Simulation summary

| Crystal | Space group | Case | Method | Remark | Net spin moment of the cell [μB] | Largest spin moment on one atom [μB] |
|---|---|---|---|---|---|---|
| Ga4Al4TeSe7 | P3m1 | Hg substituting for Ga (site 2 of 4), 1 in 16 | r²SCAN+rVV10 | doubtful: the moment doesn't fit the electron count, so bands are partly filled on this k-mesh | 0.558 | 0.039 |